Simulation summary

GGA-PBEsol predicts that zinc-blende InSb (space group F-43m) (-1.5% biaxial strain in the (001) plane) has an energy relative to the unstrained cell of 3.459 meV/atom and a mean in-plane stress, positive in tension of -0.934 GPa.
HSEsol predicts that half-Heusler PtHfGe has a computed smallest direct gap of 2.122 eV.
GGA-PBE gives AlFeCe2O6 (space group P4/mmm) a density of 6.924 g/cm³, a mean distance to the nearest neighbour of 2.045 Å, a lattice constant a of 3.798 Å, a lattice constant c of 7.632 Å and a mean distance from the Ce site to its 12 nearest neighbours of 2.690 Å.
SevenNet-0 (machine-learned potential) predicts that ZnMgNF (space group P-6m2) has a volume of 12 Å³ per atom.
GGA-PBE gives ordered CrW0.5Mo0.5N2 (space group P3m1) (-2.4% biaxial strain parallel to (0001)) (remark: doubtful) a density of states within about 0.4 eV of the Fermi level of 0.564 states/eV per atom.
GGA-PBEsol predicts that ordered W0.25Mo0.75N (space group P6_3mc) (external pressure of 7.5 GPa) has a density of states within about 0.4 eV of the Fermi level of 0.395 states/eV per atom.
PET-MAD-S 1.6 (machine-learned potential) predicts that Pb2SSe (space group R-3m) (+1.5% biaxial strain in the (0001) plane) (remark: without LO-TO splitting) has a highest zone-center phonon frequency of 186 cm⁻¹.
GGA-PBE gives FeRu (space group Cmmm) (external pressure of 12 GPa) a longest distance from Fe to its first shell of neighbours of 2.991 Å and a change in volume of -5.036 %.
Stillinger-Weber (force field) predicts that ordered ZnSe0.5Te0.5 (space group P3m1) has a volume of 26 Å³ per atom.
In experiments on Sn4Au (phase not stated), the formation enthalpy is -9.25 kcal/mol (298.15 K). r²SCAN predicts that eta-Sn4Au (space group Ccce) (remark: doubtful: it includes the strain energy of another functional's geometry) has a formation energy of 0.0 eV per atom.
PET-OMat-S (machine-learned potential) predicts that ordered AlP0.5Sb0.5 (space group R3m) (+2% biaxial strain parallel to (0001)) has an energy relative to the unstrained cell of 7.918 meV/atom and a mean in-plane stress, positive in tension of 2.474 GPa.
PBE+D3(BJ) predicts that Li2TeO3 (space group C2/c) (-1.2% biaxial strain parallel to (001)) has a lattice constant a of 4.941 Å, a lattice constant b of 9.429 Å, a lattice constant c of 13.18 Å, a density of 4.120 g/cm³, a mean distance to the nearest neighbour of 1.892 Å and a shortest distance from Li to its first shell of neighbours of 1.905 Å.